Calculated properties

the study of a defect in HSE06 (with r2SCAN's lattice and size correction) predicts that a vanadium dopant on a silicon site in BeSiAsP [No. 9] has a defect acceptor ionization energy E$_A$ − E$_V$ calculated with HSE06 of 0.47 eV and a depth of the deepest CTL from the closest band edge (HSE06 hybrid functional) of 0.47 eV.
the study of a defect in HSE06 (in r2SCAN+rVV10's lattice) predicts that a cobalt dopant on a zinc site (CoZn) in MgZn$_2$Te$_3$ [No. 9] has a defect acceptor ionization energy E$_A$ − E$_V$ calculated with HSE06 of 1.85 eV and a depth of the deepest CTL from the closest band edge (HSE06 hybrid functional) of 0.74 eV.
the study of a defect in HSE06 (with r2SCAN+rVV10's lattice and size correction) gives a lithium dopant on a tungsten site (LiW) in 2H-tungsten(IV) selenide [No. 194] a defect acceptor ionization energy E$_A$ − E$_V$ calculated with HSE06 of 0.48 eV and a depth of the deepest CTL from the closest band edge (HSE06 hybrid functional) of 0.53 eV.
the study of a defect in HSE06 (with r2SCAN+rVV10's lattice and size correction) predicts that a bromine dopant on a sulfur site (BrS) in alpha-germanium(II) sulfide has a defect acceptor ionization energy E$_A$ − E$_V$ calculated with HSE06 of 1.43 eV, a depth of the deepest CTL from the closest band edge (HSE06 hybrid functional) of 0.26 eV and a bromine donor binding energy below the conduction band edge with the HSE06 hybrid functional of 0.26 eV.
the study of a defect in HSE06 (with r2SCAN's lattice and size correction) gives a cobalt dopant on a cadmium site (CoCd) in Cd$_2$SnSiP$_4$ [No. 82] a defect acceptor ionization energy E$_A$ − E$_V$ calculated with HSE06 of 1.62 eV and a depth of the deepest CTL from the closest band edge (HSE06 hybrid functional) of 0.33 eV.
the study of a defect in HSE06 (with r2SCAN+rVV10's lattice and size correction) gives F on O's site in P2Te4O13 [P21/c] a defect acceptor ionization energy E$_A$ − E$_V$ calculated with HSE06 of 3.03 eV, a depth of the deepest CTL from the closest band edge (HSE06 hybrid functional) of 1.48 eV and an E$_C$ − E$_D$ of the dopant (HSE06) of 1.48 eV.
a hydrogen-like model (on r2SCAN+rVV10's band mass) predicts that a sodium dopant on a mercury site (NaHg) in HgInAsSe [No. 160] (remark: a hydrogen-like estimate) has a defect acceptor ionization energy E$_A$ − E$_V$ calculated with HSE06 of 0.02 eV and a depth of the deepest CTL from the closest band edge (HSE06 hybrid functional) of 0.02 eV.
the study of a defect in HSE06 (with r2SCAN's lattice and size correction) gives a silver dopant on an arsenic site (AgAs) in CuAsSe [No. 60] a defect acceptor ionization energy E$_A$ − E$_V$ calculated with HSE06 of 0.16 eV and a depth of the deepest CTL from the closest band edge (HSE06 hybrid functional) of 0.23 eV.
the study of a defect in HSE06 (in r2SCAN's lattice) gives a molybdenum dopant on a germanium site (MoGe) in Be$_2$Ge$_2$As$_3$P [No. 5] a defect acceptor ionization energy E$_A$ − E$_V$ calculated with HSE06 of 1.15 eV and a depth of the deepest CTL from the closest band edge (HSE06 hybrid functional) of 0.17 eV.
the study of a defect in HSE06 (with r2SCAN+rVV10's lattice and size correction) gives interstitial hydrogen ($\mathrm{H_{i}}$) in orthorhombic lithium magnesium nitride a defect acceptor ionization energy E$_A$ − E$_V$ calculated with HSE06 of 2.33 eV, a depth of the deepest CTL from the closest band edge (HSE06 hybrid functional) of 1.16 eV, an interstitial H donor level below the CBM (HSE06) of 1.16 eV and a H⁺ interstitial formation energy at the valence band edge with respect to gas-phase H$_2$ (HSE06 hybrid functional) of -0.65 eV.
the study of a defect in HSE06 (with r2SCAN's lattice and size correction) predicts that F on O's site in Bi2Ge3O9 [P63/m] has a defect acceptor ionization energy E$_A$ − E$_V$ calculated with HSE06 of 3.10 eV, a depth of the deepest CTL from the closest band edge (HSE06 hybrid functional) of 1.54 eV and an E$_C$ − E$_D$ of the dopant (HSE06) of 1.54 eV.
the study of a defect in HSE06 (with r2SCAN's lattice and size correction) gives a fluorine dopant on an oxygen site (FO) in SmIO$_5$ [No. 15] (remark: 4f levels left out) a defect acceptor ionization energy E$_A$ − E$_V$ calculated with HSE06 of 1.87 eV, a depth of the deepest CTL from the closest band edge (HSE06 hybrid functional) of 1.29 eV and an E$_C$ − E$_D$ of the dopant (HSE06) of 1.29 eV.
the study of a defect in HSE06 (in r2SCAN+rVV10's lattice) gives a vacant germanium site (VGe) in Bi$_2$Ge$_2$S$_5$ [No. 164] a defect acceptor ionization energy E$_A$ − E$_V$ calculated with HSE06 of 0.12 eV and a depth of the deepest CTL from the closest band edge (HSE06 hybrid functional) of 0.12 eV.
the study of a defect in HSE06 (with r2SCAN+rVV10's lattice and size correction) gives O on N's site in Ba(SCN)2 [C2/c] a defect acceptor ionization energy E$_A$ − E$_V$ calculated with HSE06 of 3.39 eV, a depth of the deepest CTL from the closest band edge (HSE06 hybrid functional) of 2.33 eV and an E$_C$ − E$_D$ of the dopant (HSE06) of 2.33 eV.
a hydrogen-like model (on r2SCAN+rVV10's band mass) gives a vacant indium site (VIn) in indium(I) fluoride [No. 57] (remark: a hydrogen-like estimate) a defect acceptor ionization energy E$_A$ − E$_V$ calculated with HSE06 of 0.00 eV and a depth of the deepest CTL from the closest band edge (HSE06 hybrid functional) of 0.00 eV.
the study of a defect in HSE06 (with r2SCAN's lattice and size correction) gives a vanadium dopant on a scandium site in LaScSe$_3$ [No. 62] a defect acceptor ionization energy E$_A$ − E$_V$ calculated with HSE06 of 0.40 eV and a depth of the deepest CTL from the closest band edge (HSE06 hybrid functional) of 0.17 eV.
the study of a defect in HSE06 (with r2SCAN's lattice and size correction) predicts that a tin dopant on an indium site (SnIn) in InSbSe$_3$ [No. 62] has a defect acceptor ionization energy E$_A$ − E$_V$ calculated with HSE06 of 1.38 eV, a depth of the deepest CTL from the closest band edge (HSE06 hybrid functional) of 0.39 eV and a tin donor binding energy below the conduction band edge with the HSE06 hybrid functional of 0.39 eV.
the study of a defect in HSE06 (with r2SCAN+rVV10's lattice and size correction) gives Ag on Ga's site in Cu2GaAlTe4 [I-4] a defect acceptor ionization energy E$_A$ − E$_V$ calculated with HSE06 of 0.16 eV and a depth of the deepest CTL from the closest band edge (HSE06 hybrid functional) of 0.53 eV.